{"compound": "intermetallic PdNi", "space_group": "Pmmn, orthorhombic", "method": "GGA-PBE", "wavenumber of the lowest-lying optical phonon at the Brillouin zone centre (negative if imaginary) [cm⁻¹]": 110.1}
{"compound": "Hg2Zn3S4Se", "space_group": "Imm2, orthorhombic", "method": "Stillinger-Weber (force field)", "wavenumber of the lowest-lying optical phonon at the Brillouin zone centre (negative if imaginary) [cm⁻¹]": 42.52}
{"compound": "Ta2CSe", "space_group": "Imm2, orthorhombic", "method": "GGA-PBEsol", "wavenumber of the lowest-lying optical phonon at the Brillouin zone centre (negative if imaginary) [cm⁻¹]": 106.8}
{"compound": "W3Mo2Si10 (tungsten molybdenum silicide)", "space_group": "Fmmm, orthorhombic", "method": "MACE-MPA-0 (machine-learned potential)", "wavenumber of the lowest-lying optical phonon at the Brillouin zone centre (negative if imaginary) [cm⁻¹]": 98.26}
{"compound": "Li2HCl", "space_group": "R-3m, rhombohedral", "method": "r²SCAN", "wavenumber of the lowest-lying optical phonon at the Brillouin zone centre (negative if imaginary) [cm⁻¹]": 201.7}
{"compound": "Bi4S3Te3", "space_group": "C2/m", "method": "PET-MAD-S 1.6+D3(BJ) (machine-learned potential)", "wavenumber of the lowest-lying optical phonon at the Brillouin zone centre (negative if imaginary) [cm⁻¹]": 36.92}
{"compound": "Pb4SSeTe2", "space_group": "C2/m, monoclinic", "method": "GGA-PBEsol", "wavenumber of the lowest-lying optical phonon at the Brillouin zone centre (negative if imaginary) [cm⁻¹]": 37.74}
{"compound": "Al2PAs", "space_group": "R3m, rhombohedral", "method": "GGA-PBE", "wavenumber of the lowest-lying optical phonon at the Brillouin zone centre (negative if imaginary) [cm⁻¹]": 64.16}
{"compound": "Ga2TeS", "space_group": "R3m", "method": "PET-OMat-S+D3(BJ) (machine-learned potential)", "wavenumber of the lowest-lying optical phonon at the Brillouin zone centre (negative if imaginary) [cm⁻¹]": 53.79}
{"compound": "Mg2Zn3S3Se2", "space_group": "R3m, rhombohedral", "method": "GGA-PBEsol", "wavenumber of the lowest-lying optical phonon at the Brillouin zone centre (negative if imaginary) [cm⁻¹]": 34.25}
{"compound": "Si5C2Ge3", "space_group": "Cm", "method": "MACE-MPA-0 (machine-learned potential)", "wavenumber of the lowest-lying optical phonon at the Brillouin zone centre (negative if imaginary) [cm⁻¹]": 88.06}
{"compound": "CsRbLu2Se4", "space_group": "C2/m", "method": "PET-OMat-S (machine-learned potential)", "wavenumber of the lowest-lying optical phonon at the Brillouin zone centre (negative if imaginary) [cm⁻¹]": 49.96}
{"compound": "PtPdGeSi", "space_group": "Pmc2_1, orthorhombic", "method": "MACE-MPA-0 (machine-learned potential)", "wavenumber of the lowest-lying optical phonon at the Brillouin zone centre (negative if imaginary) [cm⁻¹]": 43.36}
{"compound": "intermetallic TaW6", "space_group": "C2/m, monoclinic", "method": "EAM (force field)", "wavenumber of the lowest-lying optical phonon at the Brillouin zone centre (negative if imaginary) [cm⁻¹]": 111.5}
{"compound": "PtNiGeSi", "space_group": "P4mm", "method": "GGA-PBEsol", "wavenumber of the lowest-lying optical phonon at the Brillouin zone centre (negative if imaginary) [cm⁻¹]": 126.8}
{"compound": "SnGeSeTe", "space_group": "R3m, rhombohedral", "method": "SevenNet-l3i5 (machine-learned potential)", "wavenumber of the lowest-lying optical phonon at the Brillouin zone centre (negative if imaginary) [cm⁻¹]": 53.89}
{"compound": "intermetallic In3Ga2", "space_group": "I4/mmm, tetragonal", "method": "PET-OMat-S (machine-learned potential)", "wavenumber of the lowest-lying optical phonon at the Brillouin zone centre (negative if imaginary) [cm⁻¹]": 33.33}
{"compound": "FeCoB2 (iron cobalt boride)", "space_group": "P2_1/m, monoclinic", "method": "PET-OMat-S (machine-learned potential)", "wavenumber of the lowest-lying optical phonon at the Brillouin zone centre (negative if imaginary) [cm⁻¹]": 191.8}
{"compound": "InGaAlAs3 (indium gallium aluminum arsenide)", "space_group": "Imm2, orthorhombic", "method": "PET-OMAD-S (machine-learned potential)", "wavenumber of the lowest-lying optical phonon at the Brillouin zone centre (negative if imaginary) [cm⁻¹]": 53.35}
{"compound": "In4TeSe2S", "space_group": "Cm, monoclinic", "method": "PET-OMAD-S+D3(BJ) (machine-learned potential)", "wavenumber of the lowest-lying optical phonon at the Brillouin zone centre (negative if imaginary) [cm⁻¹]": 35.37}
{"compound": "intermetallic RuFe2Ni", "space_group": "P4/mmm, tetragonal", "method": "PET-OMat-S (machine-learned potential)", "wavenumber of the lowest-lying optical phonon at the Brillouin zone centre (negative if imaginary) [cm⁻¹]": 153.4}
{"compound": "intermetallic CrFeCoZn", "space_group": "F-43m, cubic", "method": "GGA-PBEsol", "wavenumber of the lowest-lying optical phonon at the Brillouin zone centre (negative if imaginary) [cm⁻¹]": 185.2}
{"compound": "Sc3InAlN5", "space_group": "I4mm", "method": "GGA-PBEsol", "remark": "doubtful", "wavenumber of the lowest-lying optical phonon at the Brillouin zone centre (negative if imaginary) [cm⁻¹]": -78.94}
{"compound": "Ag2Cu2Al", "space_group": "R3m", "method": "EAM (force field)", "wavenumber of the lowest-lying optical phonon at the Brillouin zone centre (negative if imaginary) [cm⁻¹]": 50.25}